First-principles data

r2SCAN+U predicts that RbMnF4 in P21/c (remark: the magnetic order is undecided) has a net magnetic moment of 0.67 μB per atom. r2SCAN predicts that the (103) surface of ZnGeAsP in I212121 (remark: may be polar) has a surface energy of 0.89 J/m². r2SCAN gives magnesium nitride chloride (Mg$_2$NCl) in R$\bar{3}$m a density of 2.92 g/cm³, an energy above competing phases of 5 meV/atom and a cohesive energy of 3.76 eV/atom. r2SCAN gives the (051) surface of Ho2Th in Immm a work function of 3.36 eV. r2SCAN+U predicts that Li$_4$Fe$_3$Ti$_3$Sb$_2$O$_{16}$ in P1 has a largest atomic moment of 3.93 μB, a magnetisation of 0.00 T and a lead of parallel spins over the best other order of -9 meV per magnetic atom. r2SCAN predicts that GaSiO$_3$ in P1 has a density of 3.25 g/cm³, an energy above competing phases of 113 meV/atom and a cohesive energy of 5.61 eV/atom. r2SCAN gives MnCo$_6$Al$_5$ in Cmmm a shear modulus of 114 GPa and a Young's modulus of 283 GPa. r2SCAN gives Sc3NiAs2 in Pnma a volume of 18.1 Å³ per atom. r2SCAN gives a (010)-oriented surface of LaMn$_2$GeN in Cmcm a surface energy of 1.37 J/m². G0W0 from HSE06 with spin-orbit coupling gives trigonal GST an inversion energy by G0W0 (negative if inverted) of -0.70 eV and a margin of the class by G0W0 of 0.70 eV. the RPA on a reaction (on r2SCAN's orbitals) gives spinel copper cobalt sulfide a mean voltage with Li down to 0.05 V by the RPA of 1.92 V. r2SCAN predicts that dmitryivanovite (monocalcium aluminate) has a density of 3.00 g/cm³, an energy above competing phases of 10 meV/atom and a cohesive energy of 6.26 eV/atom. In experiments on CaAl2O4 (P21/c), the density is 2.98 g/cm³.